{"formula": "Ti2CdC MAX phase", "case": "temperature: 1600", "xc": "PET-MAD", "maximum minus minimum axial CTE (300–1600 K, uMLIP MD) [ppm/°C]": 6.7}
{"formula": "FePd4", "sg": "I4/m, #87", "case": "neutral V_Fe, Fe-rich", "xc": "r2SCAN", "E_form [eV]": 1.7}
{"formula": "RaSn3O4", "sg": "P-62c", "xc": "HSE06", "calculated energy band gap [eV]": 2.6}
{"formula": "Ta3Ni7", "sg": "P-1", "case": "(1-32) surface, no spin", "xc": "r2SCAN", "surface energy [J/m^2]": 2.6}
{"formula": "Sr6In2O", "sg": "Fm-3m, #225", "xc": "r2SCAN", "B0 [GPa]": 28}
{"formula": "perovskite calcium titanate", "sg": "Pnma, #62", "measured": "formation enthalpy = -1660.6 kJ/mol (298 K)", "xc": "r2SCAN+rVV10", "formation enthalpy [eV/atom]": -3.5}
{"formula": "Sr2GaTaO6 (strontium gallium tantalate)", "sg": "I4/m, #87", "case": "(103) surface plane", "xc": "r2SCAN+rVV10", "surface energy [J/m^2]": 1.6}
{"formula": "V6Fe7", "sg": "R-3m", "case": "(10-11) surface", "xc": "r2SCAN", "work function Φ [eV]": 4.1}
{"formula": "MnFe2B4", "sg": "Immm, #71", "case": "(112) surface plane", "xc": "RPBE", "RPBE adsorption energy of H [eV]": -0.38, "RPBE adsorption energy of N [eV]": -0.30, "RPBE adsorption energy difference E_ads(H) − E_ads(N) [eV]": -0.08}
{"formula": "HfWRe", "sg": "Imma, #74", "case": "(100) surface plane", "xc": "r2SCAN", "surface energy [J/m^2]": 3.3}
{"formula": "Ge4TeSe3", "sg": "R3m, #160", "xc": "r2SCAN+rVV10", "formation enthalpy [eV/atom]": -0.1}
{"formula": "In4SnSe8", "sg": "R3m, #160", "xc": "HSE06", "calculated energy band gap [eV]": 0.5}